First-principles data

At the DFT (PBEsol) level, a (10-10)-oriented Sc2BiSe surface (R-3m) (5.7 Å thick) shows a surface energy σ of 1.04 J/m2.
According to HSE06 hybrid DFT, the (100) surface of MgLaAgSi2 (I-4m2) (6.4 Å film) (remark: doubtful: it includes the strain energy of another functional's geometry) has a surface energy σ of 1.27 J/m2.
According to PET-OMAD-S (machine-learned potential), Ag2SnS2Se (Cmc21) has a compression modulus of 54 GPa.
According to HSE06 hybrid DFT, Ta2Ti3NbW8Cr2 (Pm) has a DOS near E_F (about ±0.4 eV) of 0.748 states/eV per atom.
According to r²SCAN+rVV10, Va(Te)^0 (site 3 of 3) in Mo2Re2S5Te3 (Pm) (48-atom cell, chemical potentials of the pure elements) has an E_form of 0.86 eV.
According to r²SCAN+rVV10, Cu(Ni)^0 in Co2NiCuAl4 (Amm2) (32-atom host supercell) has a DOS near E_F (about ±0.4 eV) of 0.440 states/eV per atom.
According to PBEsol+D3, a sheet of InGa2Te3 (Cm) (2 layers) has a harmonic mean of the directional hole effective masses of 0.964 m_e.
At the DFT (PBEsol) level, In10Sn4Bi (I4/m) shows a mean atomic volume of 30.1 Å³ per atom.
At the DFT-LDA level, a 2D sheet of titanium(II) chloride (R3m) (3L) shows an average electron effective mass of 1.34 m_e.
At the rVV10 level, a 2D sheet of HgVO3 (P-1) (2L) shows an energy of cleavage of 0.79 J/m2.
At the r2SCAN meta-GGA level, TiTa2Sb (P42/mmc) shows a cell parameter a of 5.289 Å and a lattice constant c of 5.189 Å.
According to HSE06 hybrid DFT, Va(Al)^0 (site 2 of 2) in Sc2InAl2N5 (Imm2) (50-atom host supercell) (remark: doubtful: the moment doesn't fit the electron count, so bands are partly filled on this k-mesh) has a computed largest spacing between adjacent energy levels near the Fermi level of 1.380 eV, a computed energy separation between the highest filled and lowest empty states of 0.000 eV, a total magnetization of the cell of 2.75 Bohr magnetons and a largest on-site spin moment of 0.570 Bohr magnetons.
According to r2SCAN meta-GGA, TiTaRuAl5 (P4/mmm) has a cell parameter a of 3.807 Å and a lattice constant c of 8.426 Å.
At the rVV10 level, In(i)^0 in In5Ga3Se7S (P1) (32-atom cell, chemical potentials of the pure elements) (remark: doubtful) shows an E_form of 1.06 eV.
At the HSE06 hybrid DFT level, Al(Ti)^0 in TiRhCuAl (F-43m) (32-atom cell, chemical potentials of the pure elements) (remark: doubtful: it includes the strain energy of another functional's geometry) shows an E_form of 0.01 eV.
According to r2SCAN meta-GGA, a neutral V-on-Zn antisite in VMn2Zn (P4/mmm) (32-atom cell) (remark: doubtful) has a maximum host-atom displacement of 0.084 Å.
At the DFT (PBEsol) level, a (11-20)-oriented RhPt3 surface (R-3m) (8.2 Å thick) shows a DOS near E_F (about ±0.2 eV) of 1.897 states/eV per atom.
According to MS-PBEl, a (1 0 0)-oriented ordered K0.2Na0.8I surface (I4/mmm) (9.3 Å thick) has a CBM depth below vacuum of 1.67 eV.
According to MACE-MPA-0 (machine-learned potential), Va(K)^0 in RbKPdBr4 (Pmmm) (28-atom cell, chemical potentials of the pure elements) has an E_form of 3.57 eV.
According to DFT-LDA, a (100) film of Pd8Ag (about 8 Å thick ({110} on the underlying cubic axes)) has a DOS near E_F (about ±0.2 eV) of 1.930 states/eV per atom.
At the SG4 level, Sc3NiAl5 (P-62m) shows a computed VBM–CBM gap of 0.00 eV.
At the r²SCAN+D3(BJ) level, a 2D sheet of ordered Hf0.5Ti0.5S2 (C2/m) (2L) shows a CBM depth below vacuum of 5.73 eV.
According to DFT (PBEsol), the (11-20) surface of CsScCdCl6 (P312) (6.7 Å film) has a CBM depth below vacuum of 3.84 eV.
At the HSE06+D3 level, a 2D sheet of SnPt3S2Se6 (Pm) (1 monolayer) (remark: doubtful) shows an ionization potential (IP) of 6.14 eV.